When a substitutional nitrogen impurity (N_O) in amorphous InGaZnO₄ prepared by melt quenching at 3 K/ps (EF = E_CBM, chemical potentials from ½N₂ and ½O₂, O site with bonds of 1.85 Å to Ga, 1.97 and 2.14 Å to Zn and 2.21 Å to In before substitution) is calculated with HISS (remark: a learned potential made the glass; not checked against measurements, and a related check on crystals missed; one site in one model; includes a lasting rearrangement of the glass), the formation energy at charge +1 is 6.50 eV.
When the point defect B_F in trigonal YOF is calculated with HSE06 (remark: the host's gap may be too narrow), the transition level ε(2+/4+) measured from the VBM is 4.20 eV, the transition level ε(2+/4+) measured down from the CBM is 2.43 eV, the transition level ε(2−/0) measured from the VBM is 5.17 eV and the transition level ε(2−/0) measured down from the CBM is 1.46 eV.
When gaseous Rh(hfac)(CO) (name: carbonyl(hexafluoroacetylacetonato)rhodium) is calculated with r2SCAN-D4//ωB97X-D3(BJ) (remark: not checked against measurements), the ionisation energy (vertical) is 8.46 eV, the IE_ad is 8.39 eV, the electron affinity (vertical) is 2.17 eV, the adiabatic electron affinity is 2.46 eV and the negative-ion vertical detachment energy is 2.98 eV.
We ran PBEsol on perovskite CaTiO₃ with 1 Ti replaced by Sn in a supercell of 8 formula units (stress-free, space group P1, pseudocubic axes a ≤ b ≤ c) (remark: not checked against measurements) and found that its lattice parameter a is 3.814 Å, its b lattice parameter is 3.829 Å, its c is 3.833 Å, its V_cell/Z is 55.95 Å3, its average cation–anion–cation bond angle between linked octahedra is 152.5 ° and its maximum deviation from 90° of the angles between lattice vectors is 1.2 °.
When the gas-phase reaction Zr(NEtMe)4 → Zr(NHMe)(NEtMe)3 + C2H4 is calculated with ωB97M-V//PBE0-D3(BJ) (remark: not checked against measurements), the Δ‡H at 298 K (one step) is 265.1 kJ/mol, the one-step free-energy barrier, ΔG‡, at T = 298 K and p = 1 bar is 267 kJ/mol, the one-step free-energy barrier, ΔG‡, at T = 500 K and p = 1 bar is 267 kJ/mol and the one-step free-energy barrier, ΔG‡, at T = 700 K and p = 1 bar is 268 kJ/mol.
We ran r2SCAN+rVV10 on one CO2 molecule in non-crystalline SiBCN with 8 atom % H (represented by Si₂₈B₂₄N₅₄C₈H₁₀) (solute at rest in its lowest-energy site in one amorphous cell, centred 3.12 Å from the nearest atom of the solute-free host, minimum solute–host separation r(O–H) = 2.53 Å) (remark: the glass is a bond-switching model; for the intact gas, which may also react with the glass) and found that its sum of the net Bader charges of the molecule's atoms is -0.04 e, its longest intramolecular bond length is 1.173 Å, its max. glass-atom displacement is 0.11 Å and its energy cost of deforming the glass is 0.01 eV.
We ran HSE06 on titanium interstitial embedded in the layer of an unsupported 2H-WS₂ monolayer and found that its most stable charge state for EF at midgap is 0.00 e, its upper limit of the stable charge-state range is 1 e and its q_min (stable charge states) is -1 e.
When TlSr₂CaCu₂O₇ (space group No. 123) (relaxed using the r2SCAN functional) is calculated with r2SCAN+SOC + Boltzmann transport with a constant mean free path (remark: the same calculation in r2SCAN missed its lab check; a component's sign depends on the scattering that is assumed; so anisotropic that a polycrystal's value can lie far from the mean), the initial slope dρ_H/dB of the ordinary Hall resistivity for B ∥ a at 295 K (negative if electron-like) is -11.8 ×10⁻¹⁰ m³/C, the ordinary part of the weak-field Hall coefficient at 295 K for H//c (RH < 0 if electron-like) is -0.802 ×10⁻¹⁰ m³/C and the ordinary ⟨RH⟩ (295 K, B → 0, orientation average) is -8.11 ×10⁻¹⁰ m³/C.
We ran r2SCAN ΔSCF on r2SCAN+rVV10 geometries on a C atom (bonded to H and 2 C, and to Ta of the surface) of intact adsorbed hexafluoroacetylacetone (enol) on bare, distorted (100) surface of cubic TaN (0.65 nm⁻² coverage) (remark: not checked against measurements; the thin slab distorts; the surface is metastable, as it has a lower form; the slab is probably too thin, so it may be 0.4 eV off) and found that its core-level C 1s binding-energy shift (relative to C bonded to H and 2 C in gaseous Hhfac, after adding the adsorbate-free surface's work function) is -3.56 eV, its initial-state part of the C 1s shift (relative to C bonded to H and 2 C in gaseous Hhfac, after adding the adsorbate-free surface's work function) is -0.51 eV and its final-state (screening) part of the C 1s shift (relative to C bonded to H and 2 C in gaseous Hhfac, after adding the adsorbate-free surface's work function) is -3.05 eV.
We ran r2SCAN-D4//ωB97X-D3(BJ) on the gas-phase dissociative ionization e⁻ + AlH(NMe2)2 → AlH(NMe2) + NMe2⁺ + 2 e⁻ (remark: not checked against measurements; a ground state's spin is unsure; the ion is taken intact, though it has a lower isomer) and found that its thermodynamic threshold (T = 0 K) is 12.19 eV.
We ran B3LYP-D4/C-PCM on the intermediate in the aqueous cleavage of the Si-Si bond of Si(OH)3-SiH3 (a cluster model of silicon) by HF (3 further explicit waters, etchant at 1 mol/L, associative path; at this point: adduct) and found that its silicon–silicon separation along the bond to the leaving group is 2.355 Å, its new Si–F bond length is 1.766 Å and its angle between the newly formed bond and the leaving-group bond is 87 °.
When the Fe + Kr system (two neutral atoms in free space) (in the lowest electronic state located) is calculated with scalar-relativistic r2SCAN, the highest occupied one-electron energy level at an internuclear separation of 2 Å is -3.82 eV, the highest occupied one-electron energy level at an internuclear separation of 2.2 Å is -3.77 eV, the highest occupied one-electron energy level at an internuclear separation of 2.4 Å is -3.76 eV, the highest occupied one-electron energy level at an internuclear separation of 2.6 Å is -3.86 eV, the highest occupied one-electron energy level at an internuclear separation of 2.8 Å is -3.97 eV and the highest occupied one-electron energy level at an internuclear separation of 3 Å is -4.10 eV.